DFT results

At the DFT (r2SCAN) level, As on the Sn site (AsSn) in CaCuSn (Pnma) (on 1 of 8 sublattice sites) shows a lattice constant a of 7.431 Å, a lattice constant b of 4.528 Å, a lattice constant c of 7.746 Å, a mean distance from the doped site to its 4 nearest neighbours of 2.708 Å and a change in volume per atom of -1.368 %. At the DFT (r2SCAN) level, Pb on the Al site (PbAl) (site 4 of 4) in Ta₂NbAl₉ (I4/mmm) (on 1 of 36 sublattice sites) shows a lattice constant a of 3.856 Å, a lattice constant c of 25.68 Å, a mean distance from the doped site to its 12 nearest neighbours of 2.906 Å and a change in volume per atom of 1.450 %. At the MEAM (force field) level, Mn₃Fe₆Co₄Ni₂ (P1̄) shows a bulk modulus of 177 GPa. According to SG4, the (101̄0) surface plane of Ca₃NiIn₃Ge₂ (P6̄2m) (t_film = 18.9 Å) has a work function of 3.13 eV. According to DFT (r2SCAN), Hg on the Zn site (HgZn) in Zr₃RuZn₂ (P3̄m1) (on 1 of 12 sublattice sites) has a calculated gap between filled and empty levels of 0.000 eV. According to DFT (PBEsol), the (101̄0) surface plane of MgLaRu (P6̄2m) (t_film = 12.5 Å) has a work function of 2.92 eV. At the DFT (r2SCAN) level, the (110) surface of CsUAgSe3 (Cmcm) (8.1 Å film) shows an electron affinity of 3.76 eV. According to DFT (r2SCAN), Hf₃Ni₂Si₄ (C2/m) has a volume of 14.9 Å³ per atom. According to DFT (PBEsol), a neutral vacant Ir site (VIr) in IrRhNiAl₃ (P3m1) (cell size N_atoms = 36) has a density of states within about 0.4 eV of the Fermi level of 0.450 states/eV per atom. At the r2SCAN+D3(BJ) level, Cl substituting for S (next to 3 Mo) in TaMoS4 (P-6m2) (1 in 16) shows a density of states within about 0.4 eV of the Fermi level of 0.414 states/eV per atom. According to DFT (r2SCAN), a neutral vacant Sn site (VSn) (site 2 of 3) in Ba₂Pd₃AuSn₄ (P4̄m2) (cell size N_atoms = 30) has a density of states within about 0.4 eV of the Fermi level of 0.538 states/eV per atom. According to hybrid DFT (HSE06), a neutral vacant Se site (VSe) (3-fold site) in Tl₂ZrSe₃ (P2₁/m) (vs. pure elements, 24 atoms/cell) has a defect formation energy of 3.47 eV.